First-principles data

1. Ni8PdPt2 [C2/m]: PBEsol mean bond length between the Pd site and its 12 nearest neighbours 2.550 Å
2. Fe2Pd2Pt3 [C2/m]: PBEsol mean bond length between the Pd site and its 12 nearest neighbours 2.716 Å